{"compound": "RaP2O6", "space_group": "P-31m", "method": "r2SCAN", "average volume per atom [Å³/atom]": 12.2}
{"compound": "La2HfN", "space_group": "Immm", "method": "r²SCAN+D3(BJ)", "theoretical band gap [eV]": 0.00}
{"compound": "Sr2GeO4", "space_group": "Ama2", "system": "-2% biaxial strain in the (010) plane", "method": "r2SCAN", "average volume per atom [Å³/atom]": 15.4}
{"compound": "Ni2CuSn", "space_group": "I4/mmm", "method": "r2SCAN", "electron-phonon resistivity at 300 K [μΩ-cm]": 7.8}
{"compound": "As4S5", "space_group": "P21/m", "system": "at a pressure of 2 GPa", "method": "PBE0-1/3", "theoretical band gap [eV]": 3.43}
{"compound": "zinc-blende HgTe", "system": "-1% strain applied along the [110] axis", "method": "B3PW91", "uniaxial stress (tension positive) [GPa]": -0.384}
{"compound": "Ta2Si3C4Ge", "space_group": "I-4m2", "system": "-4.5% biaxial strain in the (110) plane", "method": "r2SCAN", "remark": "doubtful", "total energy per atom referenced to zero strain [meV per atom]": 41.43}
{"compound": "Au3SeF2", "space_group": "Immm", "method": "r2SCAN", "average volume per atom [Å³/atom]": 18.1}